Crystal, Symmetry, Case, Functional, Remark, Result
V4Pd, Fmmm, at 12 GPa, PBEsol, -, elastic Debye temperature θD 388.0 K
Ba2PdS, R-3m, -, HSE06, -, theoretical bandgap 1.13 eV
Na2PtS2, Immm, -1.6% uniaxial strain along [010], optPBE-vdW, doubtful, CBM effective mass 0.42 m₀
C4HN5, P21/c, -, rVV10, -, hole effective mass (harmonic mean over directions) 5.212 m₀